{"formula": "La2Zn4InGa3", "sg": "P-4m2", "xc": "DFT-r2SCAN", "⟨ε2^inter⟩ (800–2500 nm)": 30}
{"formula": "TaV2Pt", "sg": "P42/mmc", "xc": "DFT-r2SCAN", "V/N [Å3/atom]": 15}